DFT results

DFT-r2SCAN predicts that C$_{2}$NbTh (R-3m) has a formation enthalpy of -0.4 eV/atom.
r2SCAN+rVV10 predicts that the C$_{2}$F$_{5}$N$_{2}$Sb (130) surface (Cmcm) has a γ$_{surf}$ of 0.2 J/m^2.
r2SCAN+rVV10 predicts that O$_{7}$Ti$_{2}$Tl$_{6}$ (R-3) has a net magnetization of 0.0 μB/atom.
DFT-r2SCAN predicts that BNiV (Pnma) has a weighted surface energy of the Wulff shape of 3.26 J/m^2, a proportion of the equilibrium particle surface occupied by the dominant facet type of 34 %, a particle flatness (Wulff model) of 1, an elongation of the Wulff shape of 1.04, a Wulff shape sphericity Ψ of 0.95 and a formation energy of a 5-nanometer particle of -0.340 eV/atom.
DFT-r2SCAN predicts that aluminum orthoborate (C2/c) has a net magnetization of 0.0 μB/atom.
DFT-HSE06 gives YInS2 (P63/mmc) a calculated direct band gap of 2.41 eV.
DFT-r2SCAN predicts that the Cl$_{3}$LiPb$_{3}$Se$_{4}$Si (21-31) surface (P6$_{3}$) has a γ$_{surf}$ of 0.3 J/m^2.
DFT-r2SCAN predicts that ordered Sr$_{0.25}$Ca$_{0.75}$O (Pm-3m) has a calculated direct band gap of 3.90 eV.